DFT results

Task: estimate the optB88-vdW result for HgSn4SeTe4 (space group I4mm) (on the lattice of PbSn4SeTe4) (remark: doubtful).
Answer: density of states within about 0.2 eV of the Fermi level 0.364 states/eV per atom

Task: estimate the GGA-PBEsol result for ZrV2CuN (space group P4/mmm) (fixed ZrTi2CuN cell).
Answer: density of states within about 0.2 eV of the Fermi level 0.819 states/eV per atom

Task: estimate the HSE result for TiNbN (space group P4/nmm).
Answer: density of states within about 0.2 eV of the Fermi level 0.319 states/eV per atom, shear modulus (Hill average) 102.2 GPa, Young's modulus (Hill average) 268.6 GPa, elastic constant C11 412.9 GPa, elastic constant C12 175.9 GPa and elastic constant C13 148.1 GPa

Q: What does HSE06+D3(BJ) give for Ti2MoS4Se2 (space group P-6m2)?
A: The density of states within about 0.2 eV of the Fermi level is 0.162 states/eV per atom.

Q: What does rev-vdW-DF2 give for ZrTiTe4 (space group P2/m) (+5.4% shear strain between [010] and [100])?
A: The density of states within about 0.2 eV of the Fermi level is 0.376 states/eV per atom, the energy relative to the unstrained cell is 5.204 meV/atom and the shear stress is 1.071 GPa.

Q: What does HSE give for Sr3PdAl3Ge2 (space group P-62m) (fixed Ca3PdAl3Ge2 cell) (remark: doubtful)?
A: The density of states within about 0.2 eV of the Fermi level is 0.335 states/eV per atom.

Task: estimate the TASK result for Sc2NbZn (space group P4/mmm) (biaxial ε∥ = -1.2%, (100) plane).
Answer: density of states within about 0.2 eV of the Fermi level 0.688 states/eV per atom and mean Fermi velocity 3.797 10⁵ m/s

Q: What does DFT-LDA give for LiZn2GaPb (space group I-4m2)?
A: The density of states within about 0.2 eV of the Fermi level is 0.351 states/eV per atom.

Q: What does vdW-DF2 give for LaZr2Ir2 (space group I4/mmm)?
A: The density of states within about 0.2 eV of the Fermi level is 0.838 states/eV per atom.

Q: What does BEEF-vdW give for HgHfPd (space group P4/nmm)?
A: The density of states within about 0.2 eV of the Fermi level is 0.597 states/eV per atom.

Task: estimate the GGA-PBEsol result for VPt (space group P4/mmm) (+2% biaxial strain in the (001) plane, other dimensions held).
Answer: density of states within about 0.2 eV of the Fermi level 0.784 states/eV per atom, mean Fermi velocity 4.057 10⁵ m/s, energy relative to the unstrained cell 21.68 meV/atom and mean in-plane stress, positive in tension 11.69 GPa

Q: What does r²SCAN give for MnFeB2 (space group Amm2) (biaxial ε∥ = +3%, (001) plane)?
A: The density of states within about 0.2 eV of the Fermi level is 0.329 states/eV per atom, the mean Fermi velocity is 4.300 10⁵ m/s, the spin polarisation near the Fermi level is -14.33 %, the largest spin moment on one atom is 2.663 μB, the energy relative to the unstrained cell is 23.71 meV/atom and the mean in-plane stress, positive in tension is 14.71 GPa.